First-principles data

rhombohedral La2YScO6 in R3, No. 146 was studied in rVV10 (remark: doubtful: it includes the strain energy of another functional's geometry), where its energy of mixing from LaScO3 and LaYO3 in the R-3 structure equals 5.510 meV/atom.